Simulation summary

When Au migration by the vacancy mechanism in Al in Fm-3m (path: the lowest for long-range travel, on Al's site, paired with a vacancy of Al) is calculated with r²SCAN (remark: a rival form or path lies close; the same calculation in PBEsol missed its lab check), the minimum eigenvalue of ΔP_ij = P_ij(saddle) − ⟨P_ij(ground state)⟩, averaged over orientations, P being the elastic dipole tensor (positive for expansion) is 0.6 eV, the middle eigenvalue of ΔP = P_saddle − ⟨P_ground state⟩, with ⟨ ⟩ the average over orientations (positive for lattice expansion) is 1.2 eV and the max. principal value of the migration dipole tensor, transition state minus orientational average of the ground state (> 0 for expansion) is 5.5 eV.

We ran RPBE//rev-vdW-DF2 on N2H4* → NH2NH* + H* on Ru(0001) with 3.1 Me-amd per nm² (1.59 nm² cell, Me-amd: N,N'-dimethylacetamidinate) (remark: not checked against measurements) and found that its energy of reaction with all species adsorbed separately is -0.64 eV.

We ran rev-vdW-DF2 on the reaction RhCp(CO)2* → RhCp(CO)* + CO* on Rh(111) precovered with 5.7 CO per nm² (supercell area of 1.57 nm²) and found that its breaking Rh-C bond distance at the TS is 2.47 Å, its magnitude of the imaginary vibrational wavenumber at the saddle point, slab kept rigid is 93 1/cm, its net atomic Bader charges summed over the adsorbate in the transition state is 0.33 e and its E_ZPE(TS) − E_ZPE(IS) is 0.00 eV.

We ran rev-vdW-DF2 on an ordered monolayer of the thiol C18H38S (R-SH → RS* + H*, R = octadecyl, H* on a surface anion) on (001) face of bare monoclinic ZrO2 (2.48 molecules/nm², 2 per cell) (remark: includes a rearrangement of the surface) and found that its number of gauche defects in the tails is 0 per cell, its mean number of adsorbate–substrate bonds is 1.5 per molecule and its avg. bond length, adsorbate S to substrate Zr is 2.67 Å.

When Si2H6* dissociation to SiH3SiH2* + H* on the (110) face of Si-terminated Mo3Si carrying 3.7 N(CH3)2 per nm² (supercell area of 1.35 nm²) is calculated with rev-vdW-DF2 (remark: this method missed its lab check on clean surfaces' barriers; the layer rearranges into a higher form than its reference, and a lower one may exist; an adsorbate has partly split; the saddle has no imaginary mode on a rigid slab; the search may have missed a lower arrangement of the layer), the reverse reaction barrier with respect to separately adsorbed products is 0.47 eV.

When the reaction TiF4(g) + 3 SiH4(g) → TiSi2(s) + SiF4(g) + 6 H2(g) is calculated with RPBE//rev-vdW-DF2 (remark: this method missed its lab check, putting depositions too far uphill), the electronic energy of reaction is -0.51 eV, the Gibbs free energy change at 200 °C for gaseous reactants and products each at 1 bar is -1.91 eV, the Gibbs free energy change at 300 °C for gaseous reactants and products each at 1 bar is -2.17 eV and the Gibbs free energy change at 400 °C for gaseous reactants and products each at 1 bar is -2.44 eV.

When a freestanding (010)-oriented Hf0.5Zr0.5O2 thin film 6 cation layers thick, cut from the ferroelectric orthorhombic Pca2_1 phase (polar axis c, Hf and Zr in alternate planes, 2×1 cell, bare, doped with 1 Ti for Hf per 53 Å² cell, dopants in the outermost cation layer) is calculated with r2SCAN on r2SCAN+rVV10 geometries (remark: not checked against measurements), the energy to dissolve rutile TiO2 in the host and precipitate monoclinic HfO2 is -0.620 eV per Ti and the change in vacuum-level discontinuity on dopant incorporation (surface near the dopants minus remote surface) is -0.18 eV.

When an O atom (bonded to 4 In; 3.84 Å from the defect) at interstitial H (charge -1; as H on metal; nearest metals In at 1.9 Å, In at 1.9 Å, Ga at 2.6 Å, In at 3.2 Å and Ga at 3.3 Å) in In-Ga-O in the amorphous phase (In:Ga at. ratio 2:1) is calculated with HSE06 on r2SCAN geometries (remark: such values missed their lab check; a learned potential made the glass; usually not the lowest form at this charge; includes a lasting rearrangement of the glass), the ¹⁷O quadrupole coupling C_Q (eQV_zz/h) is 2.00 MHz.

When the elementary step SiH3N(C(CH3)(NCH3))(CH3)* → SiH3* + Me-amd* on CoSi2(110) with mixed Co/Si termination (Me-amd: N,N'-dimethylacetamidinate) is calculated with rev-vdW-DF2 (remark: it probably has a faster way to split; DFT didn't follow the whole path), the breaking N-Si bond distance at the TS is 1.92 Å, the magnitude of the imaginary vibrational wavenumber at the saddle point, slab kept rigid is 139 1/cm, the net atomic Bader charges summed over the adsorbate in the transition state is -0.24 e and the E_ZPE(TS) − E_ZPE(IS) is 0.00 eV.

When an In atom (neighbours O at 2.11, 2.13, 2.19 and 2.23 Å; nearest metal Ga at 3.12 Å; 2.22 Å from the defect) with the most spin in its sphere at an O vacancy with one H 3.1 Å away (charge 0; as H on metal; the missing O was bonded to 1 In, 1 Ga and 2 Zn; the metals nearest to the vacant site are Zn at 1.9 Å, In at 2.2 Å, In at 2.4 Å, Ga at 2.7 Å and Ga at 3.4 Å) in amorphous In-Ga-Zn-O (In:Ga:Zn = 4:2:3) is calculated with r²SCAN (remark: not checked against measurements; a learned potential made the glass; it may ionize in a larger cell; this method's Ga and In couplings were 30 to 70% too small in two measured radicals; the isotropic part lacks core polarization; this form is never the stable one in HSE06), the isotropic ¹¹⁵In HFCC is 3147 MHz, the principal value of A(¹¹⁵In) with the smallest magnitude is 3080 MHz, the ¹¹⁵In hyperfine interaction along the principal axis of second-strongest coupling is 3085 MHz and the strongest principal hyperfine coupling to the indium-115 nucleus is 3274 MHz.

When a complex of a sulfur-on-arsenic substitution and a silicon-on-arsenic substitution in gallium arsenide (GaAs) (lowest-energy structure taken separately for each charge) is calculated with DD-r2SCAN, the lowest eigenvalue of the elastic dipole tensor in charge state 0 (positive for lattice expansion) is -1.9 eV, the middle principal value of the elastic dipole tensor P_ij at q = 0 (positive = expands the crystal) is -1.8 eV and the maximum eigenvalue of the elastic dipole tensor P_ij for q = 0 (positive = expansive) is -1.4 eV.

We ran RPBE on the Σ9 (221)[1-10] symmetric tilt GB in fcc Cu with substitutional Bi (areal density of 1 Bi per 0.39 nm² of interface, extension normal to the interface at 0 K, in-plane cell vectors frozen, 80-site bicrystal, minimum width 5.1 Å, interfaces 12 Å apart, strain relative to the Bi-free bicrystal length, tensile stress positive) and found that its normal stress at 0% elongation is -4.6 GPa, its normal stress at 3% elongation is -1.1 GPa, its normal stress at 6% elongation is 2.5 GPa, its normal stress at 9% elongation is 5.7 GPa, its normal stress at 12% elongation is 8.1 GPa and its normal stress at 13.5% elongation is 8.3 GPa.

We ran G0W0@ωB97X-D3(BJ)//ωB97X-D3(BJ) on gaseous Ta(CH2SiMe3)Cl4 (name: tetrachloro(trimethylsilylmethyl)tantalum) (remark: not checked against measurements) and found that its IE of occupied level 13, numbered from the top with degenerate levels merged is 14.2 eV, its IE of occupied level 14, numbered from the top with degenerate levels merged is 14.6 eV, its IE of occupied level 15, numbered from the top with degenerate levels merged is 14.7 eV, its IE of occupied level 16, numbered from the top with degenerate levels merged is 15.2 eV, its IE of occupied level 17, numbered from the top with degenerate levels merged is 15.9 eV and its IE of occupied level 18, numbered from the top with degenerate levels merged is 22.1 eV.

We ran HSE06 on a complex of a gallium-on-aluminum substitution and a hafnium-on-aluminum substitution in corundum (alumina) (lowest-energy structure taken separately for each charge) (remark: not checked against measurements) and found that its change in defect formation energy at -1.5% volumetric strain under hydrostatic deformation, charge state +1, Fermi level at the VBM is 324 meV, its change in defect formation energy at +1.5% volumetric strain under hydrostatic deformation, charge state +1, Fermi level at the VBM is -313 meV, its strain-induced shift in formation energy under -2% in-plane biaxial strain on (001), q = +1, E_F = E_VBM is 828 meV, its strain-induced shift in formation energy under +2% in-plane biaxial strain on (001), q = +1, E_F = E_VBM is -556 meV, its change in defect formation energy at -1% strain under uniaxial stress along [100], charge state +1, Fermi level at the VBM is 142 meV and its change in defect formation energy at +1% strain under uniaxial stress along [100], charge state +1, Fermi level at the VBM is -101 meV.

We ran r²SCAN on a Zn atom (bonded to 3 O; to 4 O without the defect; 2.27 Å from the defect) at an O vacancy (charge +2; the missing O was bonded to 1 Ga and 3 Zn; nearest metals Zn at 2.2 Å, Zn at 2.3 Å, Zn at 2.3 Å, Ga at 2.7 Å and Zn at 3.2 Å) in amorphous In-Ga-Zn-O (In:Ga:Zn = 1:1:2) (remark: such values missed their lab check; a learned potential made the glass) and found that its ⁶⁷Zn quadrupole coupling constant (C_Q) is 49.4 MHz and its η_Q is 0.58.

When Te-doped InN (P63mc, 6.25% of N sites substituted, 2.0×10²¹ cm⁻³) (regularly spaced neutral dopants, constrained to the pristine r2SCAN cell) is calculated with r²SCAN (remark: not checked against measurements), the ⟨Δa/a⟩ expected on full cell relaxation is 1.979 %, the c-axis lattice strain upon cell relaxation is 2.472 %, the relative change in lattice parameter perpendicular to c at zero stress is 1.733 % and the lattice strain Δa/a_0 normalised by the number of dopant atoms per unit volume is 9.87 Å^3.

We ran r²SCAN on P on C's site next to P on Si's site in 4H-SiC in P63mc (4H polytype, charge 0, Cs symmetry) and found that its mean separation of the defect's phosphorus atom from 3 neighbouring carbon atoms is 1.816 Å and its net integrated spin magnetization is 0 μ_B.

When a B atom (bonded to 3 H, and to N and 2 Ti of the surface) of intact adsorbed BH3 on clean TiN(100) surface (adsorbate coverage of 0.86 per nm²) is calculated with r2SCAN ΔSCF on r2SCAN+rVV10 geometries (remark: not checked against measurements), the shift in B 1s core ionisation energy (binding energy plus adsorbate-free surface work function) relative to boron attached to 3 H in BH3 gas is -5.10 eV, the B 1s binding-energy shift excluding final-state relaxation, with the pre-adsorption surface work function added (reference: B bonded to 3 H in gas-phase BH3) is -0.98 eV and the final-state (FS) term of the B 1s CLS (ref. B bound to 3 H in BH3 gas, adsorbate-free surface WF added) is -4.12 eV.

We ran r²SCAN on ZnSe (F-43m) with Sb on 6.25% of the Se sites (1.4×10²¹ cm⁻³) (periodic array of neutral dopants, at the undoped r2SCAN lattice, site symmetry -43m) (remark: not checked against measurements) and found that its interatomic distance from Sb averaged over its first nearest neighbors (1NN) is 2.547 Å, its shift of Sb away from its nominal lattice site is 0.00 Å and its mean radius R_1 of the replaced atom's first coordination shell in the dopant-free host is 2.454 Å.

We ran r2SCAN ΔSCF on r2SCAN+rVV10 geometries on an F atom (in C5HF6O2; bonded to C; F-C 1.35 Å; one of 3 alike) of reacted hexafluoroacetylacetone (enol) (split into C5HF6O2 (on Hf and O) and H (on O)) on pristine (001) facet of m-HfO2 (adsorbate coverage of 0.95 per nm²) (remark: its lab check passed, but had no case like this; the surface is metastable, as it has a lower form; other products may be lower) and found that its E_B(F 1s) (adsorbate-free surface E_vac = 0, calibrated to one experimental line) is 692.66 eV.

We ran HSE06 on r2SCAN geometries on a Ga atom (bonded to 4 O; 3.00 Å from the defect) at interstitial H (charge +1; as a hydroxyl; nearest metals Ga at 2.5 Å, In at 2.5 Å, Ga at 2.7 Å, In at 2.7 Å and Ga at 3.0 Å) in amorphous In-Ga oxide (In:Ga = 3:1) (remark: such values missed their lab check; a learned potential made the glass; includes a lasting rearrangement of the glass) and found that its C_Q (e²qQ/h) of ⁷¹Ga is 12.5 MHz.

When an extra Hf atom in amorphous Ru37Ta37N26 (relaxed from the largest voids, mean over sites) is calculated with r²SCAN (remark: not checked against measurements; a learned potential made the glass), the insertion energy relative to bulk Hf is -0.91 eV.

When an O atom (bonded to 3 Ga and 1 Zn; 2.51 Å from the defect) at interstitial H (charge -1; as H on metal; nearest metals Ga at 1.6 Å, Zn at 2.2 Å, Zn at 2.8 Å, Ga at 2.9 Å and Ga at 3.0 Å) in amorphous Ga-Zn oxide (Ga:Zn = 5:1) is calculated with r²SCAN (remark: not checked against measurements; a learned potential made the glass; usually not the lowest form at this charge; without the cell's charged background, about 0.2 eV higher per unit of positive charge; with the core hole its sign may differ), the O 1s XPS binding energy shift (initial-state approximation) referenced to the mean of all O sites in the defect-free film is -0.14 eV and the O 1s BE shift (initial state only, same atom, defective minus pristine) is 0.04 eV.

We ran r2SCAN ΔSCF on HSE06 geometries on an N atom (bonded to 4 Ga at 1.94 to 1.98 Å; 5.1 Å from the defect's centre; 1.6 Å into the GaN from the interface at the Ga face (0001) of GaN) at an N vacancy (charge +1; 3.5 Å into the Al0.25Ga0.75N from the interface at the Ga face (0001) of GaN) in a stack of epitaxial Al0.25Ga0.75N constrained to the in-plane lattice of its GaN(0001) substrate (remark: atoms' shifts narrowly missed their lab check; one small model of the interface; the alloy is an ordered stand-in) and found that its ΔE_B(N 1s) with respect to the mean E_B inside the GaN without the defect is 0.37 eV.